First-principles data

NaN3 (space group R-3m), +2% uniaxial strain along [11-20] by PBEsol+D3(BJ) (remark: doubtful: the cells may differ in a second way, such as a distortion that only some of them made, so their differences needn't come from the stated change) → theoretical lowest direct bandgap 4.422 eV
zinc-blende AlP, (001) biaxial strain, ε = -1% by HSE06 → theoretical lowest direct bandgap 4.252 eV; vs experiment: unstrained AlP (zincblende, F-43m): smallest direct gap = 3.62 eV (300 K, excitonic gap, photoluminescence)
fluorite-type BaCl$_{2}$, pressurized to 4 GPa by HSE06 → theoretical lowest direct bandgap 6.968 eV
KLi2Sb (space group Fm-3m) by GW (G₀W₀@PBE) → theoretical lowest direct bandgap 2.542 eV
antifluorite Li$_{2}$Se (space group Fm-3m), -1.6% uniaxial strain parallel to [001] by r2SCAN → theoretical lowest direct bandgap 4.091 eV
tetragonal Cd$_{2}$ZnS$_{3}$ (space group I-4m2) by PBE → theoretical lowest direct bandgap 1.212 eV
rhombohedral perovskite KNbO$_{3}$ by GW (G₀W₀@LDA) → theoretical lowest direct bandgap 4.505 eV
alpha-GeTe (space group R3m), -2.4% biaxial strain in the (0001) plane by r2SCAN → theoretical lowest direct bandgap 0.874 eV